Calculated properties

crystal & space group & system & theory & remark & result \\
\hline
protonolysis reaction RuCl₄(g) + HBr(g) → RuBrCl₃(g) + HCl(g) & - & - & ωB97X-D3(BJ) & - & internuclear distance of the reacting H–Br bond in the second reactant 1.42 angstrom; Mayer's bond order for the reacting hydrogen-bromine bond in the second-listed reactant 0.99 \\
clean β-Ga₂O₃(010) slab & - & Mo atom (bonded to 6 C, and to Ga of the surface) of intact adsorbed Mo(CO)6, coverage 0.73 per nm² & r²SCAN on r²SCAN+rVV10 geometries & the surface is metastable, as it has a lower form & net Bader charge of the molybdenum atom in the ground state 1.34 e; final-state Bader charge of Mo, including the core-hole charge 1.02 e; adsorbate Bader electron gain in the core-hole state (overstates charge transfer) 0.29 \\
amorphous Ga-Zn-O with Ga:Zn = 1:1 & - & O atom (bonded to 4 Zn; 2.92 Å from the defect) at interstitial H (charge -1; as a hydroxyl; nearest metals Zn at 2.3 Å, Zn at 2.4 Å, Ga at 2.6 Å, Zn at 2.9 Å and Ga at 2.9 Å) & LAK on r²SCAN geometries & such values missed their lab check; a learned potential made the glass; metals trap two of the electrons; includes a lasting rearrangement of the glass & ¹⁷O C_Q -1.62 MHz \\
Ru(10-10) with 1.1 F per nm² on its terrace & - & etch step *RuO2 + *F → RuO2F(g) (the Ru is an adatom, and takes F from the terrace), 0.92 nm² cell & r²SCAN+rVV10 & not checked against measurements; r2SCAN+rVV10's magnetism here may be an artefact & surface reaction energy before product desorption 0.56 eV \\
monoclinic HfO2 & P21/c & La on Hf's site next to Nb on Hf's site, charge +1, spin 1/2, about C1 symmetry, nucleus: Hf with 7 O at 2.00 to 2.42 Å, 2.2 Å from the atom with the most spin & r²SCAN on HSE06 geometries & - & net unpaired spin inside the atomic Voronoi polyhedron -0.012 electrons \\
five-coordinate site of ScF₃(100) & - & reaction Sc(tfac)3* → Sc vacancy + Sc(tfac)3(g) (tfac = trifluoroacetylacetonate) at a top Sc atom (originally bonded to 5 F), 1.62 nm² cell & r²SCAN+rVV10 & not checked against measurements; a state may be metastable; crowded by its periodic images; includes a rearrangement of the surface; the vacancy's form may be peculiar to r2SCAN+rVV10 & energy to desorb the etch product 3.08 eV \\
the reaction SiHCl3* → SiCl3* + H* on Si-terminated tetragonal WSi2(112) precovered with 14.5 Si per nm² & - & 1.24 nm² cell & r²SCAN+rVV10//rev-vdW-DF2 & the same calculation in rev-vdW-DF2 missed its lab check on clean surfaces' barriers; the search may have missed a lower arrangement of the layer & apparent activation barrier, referenced to the gas-phase reactant 0.03 eV; difference in gas-referenced transition-state energy between the covered and clean surfaces (covered − clean) -0.08 eV \\
ZB AlN containing 8.33% lithium and 8.33% tantalum (cation basis) & - & stress-free, one quasi-random Al40Li4Ta4N48 cell & HSE06 on r²SCAN+rVV10 geometries & this method missed its lab check & calculated bandgap (counting any defect levels) 1.62 eV \\
amorphous InGaZnO4 with 6.9 OH per nm² & - & surface Ga atom (bonded to 3 O, and to N of the adsorbate; 1.2 Å below the adsorbate-free surface's top heavy atom) beside intact adsorbed Ga(NMe2)3, coverage 0.86 per nm² & r²SCAN ΔSCF on r²SCAN+rVV10 geometries & its lab check passed, but had no case like this; one small patch, and a learned potential made the glass; the surface is metastable, as it has a lower form; its calibration, in a metal, may not carry over; a bond of the surface opens & Ga 2p3/2 core-level binding energy (CLBE, from the surface's pre-adsorption vacuum level, aligned to one measured peak) 1122.20 eV \\
GaN(101̄0) with one OH on each top Ga and one H on each top N, after 2.0 OH per nm² are replaced by F & - & 0.99 nm² cell & r²SCAN+rVV10 & from a provisional projection & initial mean ICOHP of intact Ga–N backbonds, surface Ga later bonded to 1 added F -5.52 eV; final-state average ICOHP of the unbroken back bonds to N of surface Ga atoms having 1 added F neighbors -5.64 eV \\
HfN & Fm-3m & free-standing 1.35 nm thick (100) film, 6 atomic layers & PBEsol on rescaled r²SCAN geometries & - & DOS at E_F 0.252 states/(eV atom) \\
clean NiSi(010) (Pnma setting, b the shortest axis) & - & surface Ni atom (bonded to H and 4 Si, and to Si of the adsorbate; 0.2 Å above the adsorbate-free surface's top heavy atom) beside intact adsorbed SiH3(NMe2), coverage 0.89 per nm² & RPBE ΔSCF on r²SCAN+rVV10 geometries & its lab check passed, but had no case like this; the thin slab distorts; the surface is metastable, as it has a lower form; its calibration, in a metal, may not carry over & Ni 2p3/2 core-level binding energy relative to E_F (calibrated against one experimental peak) 853.69 eV \\
breaking of the Al-O bond in a cluster model of Al₂O₃, AlF₂(H₂O)-OAl(OH)₂(H₂O), on reaction with HF₂⁻ in the aqueous phase & - & 3 further explicit waters, etchant at 1 mol/L, a path on which the metal first binds the new group & ωB97M-V/SMD//B3LYP-D4 & this method missed its lab check; the metal has fewer neighbors than in many solids, so may react far more easily than its film; the metal may hold too few waters; ωB97M-V's barriers on metals are below measured ones; forms with a further bridge, which can be much lower, were left out & gas-phase electronic term ΔE‡_gas of the Gibbs energy of activation at 25 °C 9.5 kJ mol⁻¹; implicit-solvent correction to the activation free energy at 25 °C 34.3 kJ mol⁻¹; zero-point correction to the Gibbs free energy barrier at 25 °C -4.8 kJ mol⁻¹; thermal enthalpy correction to ΔG‡ (excluding ZPE) at 25 °C -0.8 kJ mol⁻¹; entropy correction (-TΔS) to the Gibbs activation energy at 25 °C -0.8 kJ mol⁻¹ \\
amorphous In-Zn oxide (In:Zn = 2:1) & - & O atom (bonded to 3 In and 1 Zn; 3.48 Å from the defect) at interstitial H (charge -1; as a hydroxyl; nearest metals In at 2.5 Å, Zn at 2.5 Å, In at 2.6 Å, In at 2.7 Å and In at 3.0 Å) & HSE06 on r²SCAN geometries & such values missed their lab check; a learned potential made the glass; it may ionize in a larger cell; metals trap two of the electrons, and in HSE06 such forms are almost never as stable as charge +1; the sign means little, as η is near 1 & ¹⁷O C_Q -2.98 MHz \\
low-cristobalite SiO₂ (101) facet carrying trimethylsilyloxy groups at 2.4/nm² and OH at 2.4/nm² & - & C atom (in C5H5F3O2; bonded to 3 F and C) of reacted trifluoroacetylacetone (enol) (turned into C6H8F3O2 (with CH3 from the slab, on Si)), coverage 0.61 per nm² & r²SCAN+rVV10 & one of several forms of this termination; other products may be lower & length of the shortest carbon–fluorine bond 1.34 angstrom; maximum bond distance r_max(C–F) 1.35 angstrom; C–C bond length 1.54 angstrom; height along the surface normal, measured from the adsorbate-free slab's topmost heavy atom 0.5 angstrom \\
bare hexagonal La2O3(0001) & - & ordered monolayer of the phosphonic acid C10H6F17O3P (R-PO(OH)2 → RPO3H* + H*, R = 1H,1H,2H,2H-perfluorodecyl, H* on a surface anion), 3.74 molecules per nm², 2 per cell & rev-vdW-DF2 & this kind of calculation missed its lab check; such changes were mostly too negative; protons moved, so the layer isn't quite the equation's product; includes a rearrangement of the surface & WF shift vs. uncoated substrate (flat-band vacuum-level step) 1.83 eV \\
(100)-oriented Si₀.₅Ge₀.₅ with a 2×1 surface whose dimer atoms each carry one H & - & etch step (*Si)GeF3 + HF(g) + H2O(g) → *SiH + GeF4(g) + H2O(g) (HF breaking the last Ge-Si back bond, with H2O as the proton's relay; once the site has reacted with 2 HF), at the Ge that starts bonded to F at 1.73, F at 1.75, F at 1.75 and Si at 2.39 Å, whose 2.39 Å bond breaks, 1.22 nm² cell & r²SCAN+rVV10 & its k-points omit Γ, so the gap may be too wide; may include the relief of strain in an etched pit; one random arrangement of the alloy & E_HOMO of the reacted slab (E_vac = 0, any gas product removed) -5.09 eV; lowest unoccupied orbital energy ε_LUMO of the slab relative to E_vac (post-step, any volatile product removed) -3.26 eV \\
amorphous In-Ga-Zn oxide (In:Ga:Zn = 3:1:1) & - & O atom (bonded to 3 In; to 4 In without the defect; 2.84 Å from the defect) at an O vacancy with one H 3.9 Å away (charge +1; as H on metal; the missing O was bonded to 1 In and 3 Zn; the metals nearest to the vacant site are Zn at 2.0 Å, Zn at 2.1 Å, Zn at 2.4 Å, In at 2.5 Å and In at 3.0 Å) & DFT-r2SCAN & such values missed their lab check; a learned potential made the glass & ¹⁷O C_Q 4.56 MHz; electric-field-gradient (EFG) asymmetry η 0.23 \\
fluorinated α-Al2O3(0001), with 15.3 F per nm² & - & ligand transfer F* + SiBr4 → Br* + SiFBr3, which hands Br to a top Al atom (originally bonded to 3 O and 3 F), 1.37 nm² cell & r²SCAN+rVV10 & not checked against measurements; a surface atom is also pulled from its site & energy of the adsorbed products relative to the separated reactants, before desorption 1.92 eV \\
amorphous 1:3:2 indium-gallium-zinc oxide & - & O atom (bonded to 1 Ga and 3 Zn; 3.95 Å from the defect) at an O vacancy holding one H (charge +1; as H on metal; the missing O was bonded to 2 Ga and 1 Zn; nearest metals Ga at 1.8 Å, Zn at 2.0 Å, Ga at 2.8 Å, Zn at 3.3 Å and Ga at 3.5 Å) & LAK on r²SCAN geometries & such values missed their lab check; a learned potential made the glass; includes a lasting rearrangement of the glass & ¹⁷O C_Q -1.78 MHz \\
Al vacancy near the interface of Si₃N₄ on polar Al₀.₂₅Ga₀.₇₅N surfaces & - & 3.9 Å into the Al0.25Ga0.75N from interface 2, the N face, (000-1), of Al0.25Ga0.75N against Si3N4, at a site bonded to 4 N & DFT-HSE06 & one site in one model; a nearby site is lower; a lower state of another sort isn't counted; the defect moves or rebonds away from this site; not converged with the cell's size; this method missed its lab check; includes rebonding & optical (vertical) defect level for charge -2 → -3, referenced to the valence band edge of Al₀.₂₅Ga₀.₇₅N 3.37 eV; lattice relaxation energy following the vertical -2 → -3 transition 0.99 eV; optical (vertical) defect level for charge -3 → -2, referenced to the valence band edge of Al₀.₂₅Ga₀.₇₅N 1.67 eV; lattice relaxation energy following the vertical -3 → -2 transition 0.70 eV; mass-weighted distortion ΔQ (-2/-3) 20.1 amu^½ Å \\
single interstitial Ir atom in a-CaMgSi₂O₆ & - & charge +1, mean over cells & DD-PBE0 on r²SCAN geometries & not checked against measurements; a learned potential made the glass & migration barrier over 10 Å from the lowest-energy site 3.21 eV \\
Ge(100)-(2×1), with one H on each dimer atom & - & reaction Ge-H* + AlMe3 → Ge-Me* + AlHMe2 (ligand's swap with surface hydrogen), 1.28 nm² cell & r²SCAN+rVV10 & - & d(Ge–C) at the TS (bond formed) 2.48 angstrom; d(Al–H) at the TS (bond formed) 1.69 angstrom; TS bond length of the Ge–H bond that is cleaved 1.81 angstrom; TS bond length of the Al–C bond that is cleaved 2.09 angstrom; lower bound on ν‡ (imaginary mode, absolute value) 174 cm^-1 \\
(111)-oriented Si with 100% of its top-layer atoms carrying one CH₃ apiece & - & etch step (*Si)3Si(CH3) + HF(g) + HF(g) → (*Si)3SiF + CH4(g) + HF(g) (HF replacing CH3, with a second HF as the proton's relay), 1.15 nm² cell & r²SCAN+rVV10 & - & Si-F distance at the transition state (a bond that the reaction forms) 3.04 Å; F-H distance at the transition state (a bond that the reaction forms) 1.23 Å; C-H distance at the transition state (a bond that the reaction forms) 1.25 Å; F-H distance at the TS (shorter of the two bonds cleaved) 1.07 angstrom; transition-state F-H bond length, longer of the two bonds broken 1.35 angstrom; scissile Si–C bond length in the transition structure 2.14 angstrom \\